{"compound": "CdLi2SiSe2STe", "space_group": "#8", "method": "DFT-r2SCAN", "remark": "doubtful: it includes the strain energy of another functional's geometry", "mixing energy relative to Li2CdSiSe3Te and Li2CdSiS3Te in the Cm structure [meV per atom]": -2.551}
{"compound": "Cd2Li4Si2SeS5Te2", "space_group": "#1", "method": "DFT-r2SCAN", "remark": "doubtful: it includes the strain energy of another functional's geometry", "mixing energy relative to Li2CdSiSe3Te and Li2CdSiS3Te in the Cm structure [meV per atom]": -0.251}